DFT results

crystal, space group, system, experiment, theory, remark, specific surface energy [J/m²]
β-Sn₃N₄(0001) slab, "P6₃/m, no. 176", 3.4 Å slab, -, GGA-PBEsol, -, 0.90
Na₂MgSn(101̄0) slab, "P6₃/mmc, no. 194", 8.7 Å slab, -, GGA-PBEsol, -, 0.70
ordered Hf₀.₅Ti₀.₅Se₂(010) slab, "P2₁/m, no. 11", 7.7 Å slab, -, GGA-PBE, -, 0.37
ordered Ta₀.₅Nb₀.₅C(112̄0) slab, "P6̄m2, no. 187", 6.0 Å slab, -, GGA-PBE, doubtful: it includes the strain energy of another functional's geometry, 2.59
AgCuIn₄(100) slab, "I422, no. 97", 13.5 Å slab, -, r²SCAN, -, 0.58
α-quartz SiO2, P3221, "(0001) surface, 9.1 Å film", "SiO2 (quartz, P3121): mean surface energy 0.78 J/m² (powder)", r²SCAN, -, 2.57
PbWS4, I41/a, "(001) surface, 7.8 Å film", -, PET-MAD-S 1.6 (machine-learned potential), -, 0.11
Ti₂CN(101̄0) slab, "R3̄m, no. 166", 5.2 Å slab, -, r2SCAN+rVV10, doubtful: it includes the strain energy of another functional's geometry, 4.04
Na₂PdC₂(112̄0) slab, "P3̄m1, no. 164", 8.9 Å slab, -, GGA-PBE, doubtful: it includes the strain energy of another functional's geometry, 0.41
Cd₃ZnS₂Se₂(112̄0) slab, "R3m, no. 160", 6.2 Å slab, -, PET-OMat-S (machine-learned potential), -, 0.28
wurtzite GaP(101̄0) slab, "P6₃mc, no. 186", 16.6 Å slab, "GaP (zinc-blende, F-43m): surface energy 1.9 J/m² ((110) face)", r²SCAN, -, 0.79
zincblende GaAs(110) slab, -, 4.0 Å slab, "surface energy 0.86 J/m² (zinc-blende, (110) face)", PBEsol+D3, doubtful: it includes the strain energy of another functional's geometry, 0.70